optB88-vdW gives In6TeSSe4 [Cm] an effective mass of electrons of 0.19 m0.
r2SCAN gives MgIn2GeO6 [P-6m2] an effective mass of electrons of 0.20 m0.
PBE gives a two-dimensional structure of ordered In0.375Ga0.625Se (in-plane strain: +2%, biaxial) an effective mass of electrons of 0.16 m0.
vdW-DF-cx predicts that Na3VAs2Cl2 [Fmm2] (at 2 gigapascals) (remark: doubtful: the gap is so narrow that the bands may be inverted) has an effective mass of electrons of 2.73 m0.
PBEsol predicts that La2AuCuSe4 [Pma2] (-3.6% biaxial strain in (001), no Poisson relaxation) (remark: doubtful: the differences between the cells may be largely numerical noise or rounding) has an effective mass of electrons of 0.40 m0.
PBE gives beta-quartz silicon(IV) oxide (at 4 gigapascals) an effective mass of electrons of 0.53 m0. Measurements on SiO2 (amorphous) find an electron mass of 0.5 m_e (film, tunnelling effective mass, thermally grown thin oxide, Fowler-Nordheim tunnelling).
RPBE+D3 gives Cs2NaI3 [P-3m1] an effective mass of electrons of 0.37 m0.
PW91 gives PbCdF4 [P4/mmm] (+3% [110] uniaxial strain) an effective mass of electrons of 0.51 m0.
r2SCAN predicts that YScGa2O6 [P-3m1] (+3% (10-10) biaxial strain) has an effective mass of electrons of 0.36 m0.
PBE gives cubic SrZrO3 [Pm-3m] an effective mass of electrons of 0.51 m0.
PBEsol predicts that ordered Mg0.25Zn0.75O [P3m1] (-3.6% (11-20) biaxial strain) has an effective mass of electrons of 0.20 m0.
PBEsol gives colquiriite lithium calcium aluminium fluoride (-0.75% (0001) biaxial strain) an effective mass of electrons of 0.58 m0.
PBE predicts that yttrium oxytungstate [Cmce] (remark: doubtful) has an effective mass of electrons of 0.46 m0.
PBE gives BaLaGaO4 [I4mm] an effective mass of electrons of 0.65 m0.
PBE+D3(BJ) gives MoSeTe [R3m] (strained +3% in shear between [1-100] and [0001]) (remark: doubtful) an effective mass of electrons of 0.53 m0.
r2SCAN predicts that Na6SbAsO8 [P23] has an effective mass of electrons of 0.46 m0.
PBE gives Cd5ZnSSe5 [Cm] (+1.2% [010] uniaxial strain) an effective mass of electrons of 0.06 m0.
PBE gives BiFe2AlO6 [R3] (-2.4% biaxial strain in the (0001) plane, other dimensions held) (remark: doubtful) an effective mass of electrons of 1.69 m0.
GFN1-xTB (tight binding) predicts that Ag3Cl2Br [I4/mmm] has an effective mass of electrons of 0.70 m0.
r2SCAN gives ordered Sn0.1Si0.4Ge0.5 [I-4] (+1.6% axial strain along [001] at fixed cross-section) an effective mass of electrons of 0.27 m0.
LDA gives bromine(III) fluoride [Cmc21] (remark: doubtful: it relaxed to a cell whose proportions differ from the given one's by over 8%) an effective mass of electrons of 1.39 m0.
PBE+D3(BJ) predicts that α-trilithium hexahydroaluminate (+3% axial strain along [0001] at fixed cross-section) has an effective mass of electrons of 0.63 m0.
r2SCAN gives calcite-type zinc(II) carbonate (at 15 gigapascals) an effective mass of electrons of 0.77 m0.
LDA predicts that PbAl2S4 [Cccm] has an effective mass of electrons of 0.49 m0.
PBEsol predicts that ordered ZnSn0.5Si0.5O3 [R3] (+3% (11-20) biaxial strain) has an effective mass of electrons of 0.23 m0.
PBEsol gives Pb2BiTaO6 [Amm2] an effective mass of electrons of 0.52 m0.
GLLB-SC gives AlGaO3 [R-3] an effective mass of electrons of 0.38 m0.
r2SCAN gives α-trisilicon tetranitride (-1% (11-20) biaxial strain) an effective mass of electrons of 0.67 m0. Experiment gives Si3N4 (amorphous) an electron mass of 0.5 m_e (film, approximate value).
revTPSS gives Sr2IrVO6 [I4/m] (remark: doubtful: the gap is so narrow that the bands may be inverted) an effective mass of electrons of 0.56 m0.
r2SCAN predicts that LuScSi2S7 [C2] (at 8 gigapascals) has an effective mass of electrons of 0.73 m0.
PBEsol+U gives SiGeO4 [F-43m] an effective mass of electrons of 0.59 m0.
LDA (VWN) predicts that ZnHgI4 [P-4m2] has an effective mass of electrons of 0.20 m0.